Q: What does rVV10 give for C2H4N2NiO4 [No. 14] (remark: not the ground state)?
A: The average distance from the O site to its first coordination shell is 1.305 Å.

Q: What does RPA@r2SCAN give for VNb3C2N2 [P3m1]?
A: The formation energy is -0.68 eV atom⁻¹.

Q: What does PET-MAD-S 1.6 (machine-learned potential) give for Ga4Nb3 [No. 71]?
A: The formation energy is -0.26 eV atom⁻¹.

Task: estimate the SevenNet-0 (machine-learned potential) result for Cu3Fe7Ni2Pd2 [P4mm].
Answer: modulus of rigidity (Hill average) 50.58 GPa, Young's modulus (Voigt–Reuss–Hill average) 138.1 GPa, elastic tensor component C11 318.9 GPa, elastic tensor component C12 76.57 GPa, elastic tensor component C13 119.8 GPa and elastic tensor component C33 263.9 GPa

Task: estimate the vdW-DF-cx result for Ir4Mg2SrSi4 [No. 121] (under uniaxial strain of -1% in the [100] direction).
Answer: DOS near EF (about ±0.4 eV) 0.380 states/eV per atom

Q: What does DFT-LDA give for Ba3OS2 [No. 164] (ordered P-3m1 structure with 17% unlike-atom pairs)?
A: The calculated energy gap is 1.87 eV.

Q: What does HSEsol give for In4AgCuNi6 [No. 139] (in the Ni6CuAgAl4 lattice)?
A: The DOS near EF (about ±0.4 eV) is 0.281 states/eV per atom.

Task: estimate the DFT (PBEsol) result for Hf2MoCo6Al3 [P4/mmm].
Answer: DOS near EF (about ±0.4 eV) 0.690 states/eV per atom, spin polarization ratio near the Fermi energy 1.95 % and max. atomic spin moment ms 1.191 μB

Q: What does SG4 give for Zn2Ag5 [No. 2]?
A: The DOS near EF (about ±0.2 eV) is 0.267 states/eV per atom.

Task: estimate the DFT (r2SCAN) result for Pb7S2Se2Te3 [No. 166].
Answer: calculated energy gap 0.81 eV

Q: What does PBEsol+D3 give for ordered In0.2Al0.8P0.2Sb0.8 [No. 82]?
A: The calculated energy gap is 1.20 eV.

Task: estimate the TASK result for ordered Cd0.75Zn0.25Se0.25Te0.75 [No. 156].
Answer: E_onset (α = 10 μm⁻¹) 3.203 eV, reflectance (589 nm) 19.83 %, real part of the complex refractive index at 589 nm 2.603, extinction coefficient at 589 nm 0.083, real part of the complex refractive index at 193 nm 2.499 and extinction coefficient at 193 nm 1.339

Q: What does hybrid DFT (HSE06) give for Sr2CdO3 [I4/mmm] (remark: doubtful)?
A: The hole conductivity effective mass (directional harmonic mean) is 1.331 m_0.

Q: What does r2SCAN+rVV10 give for Cr4AgZnTe8 [F-43m]?
A: The formation energy is -0.42 eV atom⁻¹.

Task: estimate the PET-OMat-S (machine-learned potential) result for Ni6PtPd3 [No. 8] (ordered Cm structure with 36% unlike-atom pairs).
Answer: V/N 12.8 Å3/atom

Q: What does DFT (PBEsol) give for PdTiSi [No. 129]?
A: The V/N is 14.7 Å3/atom.

Task: estimate the hybrid DFT (HSE06) result for Pd2AuTe6 [P-31c] (remark: doubtful: it includes the strain energy of another functional's geometry).
Answer: total energy with respect to the P-31m configuration with 67% unlike-atom pairs 4.028 meV/atom

Task: estimate the r2SCAN+rVV10 result for Pt3Co [No. 129] (in the CoMn3 lattice).
Answer: DOS near EF (about ±0.2 eV) 0.899 states/eV per atom and spin polarization ratio near the Fermi energy -1.65 %

Q: What does r2SCAN+D3(BJ) give for CClN [I4mm] (at 2 GPa)?
A: The E_onset (α = 10 μm⁻¹) is 6.608 eV, the reflectance (589 nm) is 7.455 %, the real part of the complex refractive index at 589 nm is 1.751, the extinction coefficient at 589 nm is 0.000, the real part of the complex refractive index at 193 nm is 2.658 and the extinction coefficient at 193 nm is 0.032.

Task: estimate the hybrid DFT (HSE06) result for K4Li2AlGaP4 [I222] (+1.5% biaxial strain in the (001) plane, other dimensions held).
Answer: mean distance to the closest neighbouring atom 2.759 Å, shortest Ga–X distance (X in the first shell) 2.449 Å and distance from gallium to the furthest atom in its first coordination sphere 2.449 Å

Q: What does DFT (r2SCAN) give for BiLuO4 [No. 141]?
A: The CBM effective mass is 0.23 m_0.

Q: What does DFT (r2SCAN) give for Al2TiLa3O9 [No. 164] (+3% (11-20) biaxial strain)?
A: The lattice strain perpendicular to the (11-20) planes is -2.377 %.

Task: estimate the Stillinger-Weber (force field) result for ordered CdS0.75Se0.25 [No. 156].
Answer: V/N 25.5 Å3/atom

Task: estimate the rVV10 result for MnPt5Zn4 [P4/mmm].
Answer: min. optical phonon freq. at Γ (imag. as negative) 39.32 cm^-1